Within r2SCAN+rVV10, Mg:HfO2 in the antipolar Pbca phase, 6.25 cation% Mg, with compensating V_O on 3.12% of O sites (in-plane lattice fixed to the polar phase's (111) plane at 0% biaxial strain, most stable orientation of this phase, one Hf30Mg2O62 special quasirandom structure) is found to have a Mg effective coordination number of 5.3, a mean Mg bond length of 2.104 Å, a Hf effective coordination number of 6.6, a mean Hf bond length of 2.128 Å, an O effective coordination number of 3.4 and a mean O bond length of 2.126 Å.
Within r2SCAN+rVV10, Mg/Nb-substituted SrZrO3 in the perovskite structure (1 Zr-site Mg and 2 Zr-site Nb per 8 f.u.) (energetically most favorable arrangement found, stress-free cell (P-1)) (remark: not checked against measurements) is found to have an effective coordination number (ECoN) of Mg of 5.9, a maximum displacement d_max of Mg from its ideal site of 0.00 Å, a mean niobium–ligand distance of 1.991 Å, a min. Nb bond length of 1.955 Å, an effective coordination number (ECoN) of Nb of 6 and a maximum displacement d_max of Nb from its ideal site of 0.00 Å.